## Zn3CdTe4 [#156], uniaxial strain ∥ [0001]: +1.5%, transverse dimensions constant
PBE+D4 results
strain energy: 1.899 meV per atom
σ_uniaxial (tensile > 0): 1.343 GPa

## Pb4S2SeTe [Pm], +2.25% biaxial strain in the (100) plane
rev-vdW-DF2 results
theoretical E_g^dir: 0.600 eV